YAgSeS (P3m1, trigonal), superlattice, 1/1 stacking
functional: hybrid DFT (HSE06)
calculated band gap Eg: 2.78 eV

tetragonal BiOI (P4/nmm)
functional: BEEF-vdW
calculated band gap Eg: 1.49 eV
measured: band gap = 1.74 eV (matlockite, indirect)

Cu-Sn compound Cu3Sn4 (C2/m, monoclinic), +1.12% [100]/[010] shear strain
functional: r2SCAN+D3(BJ)-ATM
calculated band gap Eg: 0.00 eV

scandium nickel silicide (ScNi2Si2) (I4/mmm, tetragonal)
functional: HISS
calculated band gap Eg: 0.00 eV

Cr2Mn3Al (P4/mmm)
functional: hybrid DFT (HSE06)
calculated band gap Eg: 0.00 eV

In7As2P5 (R3m, rhombohedral)
functional: N12
calculated band gap Eg: 0.26 eV

B1 CdSe, biaxially strained by +2% in the (001) plane
functional: hybrid DFT (HSE06)
remark: doubtful
calculated band gap Eg: 0.44 eV
measured: unstrained CdSe (phase not stated): band gap = 1.73 eV (bulk macrocrystals)

Sc3Te2S2 (C2/m, monoclinic)
functional: hybrid DFT (HSE06)
calculated band gap Eg: 0.00 eV